First-principles data

Task: estimate the r2SCAN meta-GGA result for LiMg4Au5Ge5 (space group I-4).
Answer: optical transmission window width above the lowest-energy plasmon 0.00 eV, energy width of the hyperbolic regime 0.00 eV, chroma 50, L* value 82, a* value 3 and CIE 1976 colour parameter b* 50

Task: estimate the r²SCAN+rVV10 result for Co3Li3O8Zn2 (space group R-3m, no. 166).
Answer: magnetization M 0.00 μ_B/atom

Task: estimate the HSE06 hybrid DFT result for GaO6Sn2Ta (space group R3, no. 146).
Answer: computed smallest direct gap 3.16 eV

Task: estimate the Boltzmann equation in PET-OMAD, on a structure that the potential relaxed and DFT didn't result for TaRuSb (space group F-43m) (temperature: 300).
Answer: ratio of coherences' conductivity κ_C to total lattice thermal conductivity at 300 K (Boltzmann equation, machine-learned force field) 0.0 %, fractional four-phonon scattering rate Γ_4/Γ_tot of heat-carrying phonons at 300 K from the Boltzmann transport equation (BTE) using an ML interatomic potential 3 % and phonon MFP at 50% of cumulative κ_L at 300 K from the Boltzmann transport equation with an MLIP 52.2 nm